Simulation summary

compound	space group	case	method	remark	result
roterbärite (CuPdBiSe3)	-	(010) slab, 7.9 Å film	r²SCAN	-	surface formation energy 0.55 J/m²
tetragonal Rb	I4/mmm	(001) slab, 10.7 Å film	r2SCAN+SOC	-	surface formation energy 0.10 J/m²
orthorhombic Cd4Hg2S5Te	C222	neutral tellurium on the sulfur site (site 1 of 3), 24-atom cell, from the pure elements	DFT-LDA	doubtful: it includes the strain energy of another functional's geometry	E_f 0.34 eV
tetragonal Co3Pt5	P4/mmm	substitutional palladium impurity at the platinum site (site 3 of 3), 20% Pd	PBEsol+DMFT	-	largest paramagnetic-state d-shell local moment at long times 1.686 μ_B; largest instantaneous d-electron local moment 1.929 μ_B
orthorhombic Zr2MoSi6	C222	neutral zirconium vacancy, 36-atom cell, from the pure elements	r²SCAN	-	E_f 4.22 eV
monoclinic Ga4N3As	Pm	substitutional silicon impurity at the arsenic site, 1 in 4	HSE	-	theoretical largest energy gap near the Fermi level 0.759 eV; theoretical occupied-unoccupied gap 0.000 eV
cubic RhAu7	Fm-3m	-	r²SCAN	-	density of states N(E) averaged over approximately E_F ± 0.4 eV 0.569 states/eV per atom
A15 V3Co	-	substitutional palladium impurity at the cobalt site, 1 in 8	BEEF-vdW	-	substitutional energy 0.40 eV
hexagonal Mg2Ge3O8	P6_3mc	neutral magnesium vacancy (6-fold site), 26-atom cell	BLYP	-	theoretical largest energy gap near the Fermi level 2.770 eV; theoretical occupied-unoccupied gap 0.000 eV
monoclinic Hf3S4Te2	C2/m	isolated sheet, 1 layer	rVV10	-	E_f -1.27 eV atom⁻¹
hexagonal Zr5Sb3Se	P6_3/mcm	substitutional sulfur impurity at the selenium site, 1 in 4	rev-vdW-DF2	doubtful: it includes the strain energy of another functional's geometry	substitutional energy -1.25 eV
Ag4Al3	R3m	(11-20) surface, 4.4 Å film	r²SCAN	doubtful	density of states N(E) averaged over approximately E_F ± 0.2 eV 0.432 states/eV per atom